r²SCAN run on Bi2GeO5 (space group Cm) (remark: signs depend on the cell's orientation) finished: linear EO (Pockels) coefficient r11 = -8.43 pm/V, linear EO (Pockels) coefficient r33 = -6.72 pm/V, linear EO (Pockels) coefficient r42 = -5.49 pm/V, linear EO (Pockels) coefficient r31 = 4.89 pm/V, linear EO (Pockels) coefficient r62 = 3.63 pm/V, linear EO (Pockels) coefficient r13 = 1.58 pm/V